DFT results

Calculations on Ba2Ag2Au15 (R-3m, no. 166) with DFT-r2SCAN yield a 400–700 nm absorption cross section per volume of a sphere in water in the small-particle limit of 29 μm²/μm³ and a 700–1350 nm absorption cross section per volume of a sphere in water in the small-particle limit of 4.3 μm²/μm³.
Calculations on PbInSe2 (Cm, no. 8) with r²SCAN+rVV10 yield a ΔE_hull of 46 meV atom⁻¹, a crystal binding energy relative to isolated atoms of 3.40 eV atom⁻¹, a theoretical density of 6.79 g/cm^3 and a ΔHf (incl. SOC) of -0.572 eV atom⁻¹.
Calculations on L21 Pd2MnAl with DFT-r2SCAN yield a reflectance at 450 nm of 40 %, a reflectance at 550 nm of 47 %, a reflectance at 633 nm of 58 % and a reflectance at 650 nm of 62 %.
With DFT-r2SCAN, we obtain for Y2MgAl3 (P63/mmc) a real relative permittivity (n² − k²) at 633 nm of -0.35 and an ε2 at 633 nm of 24.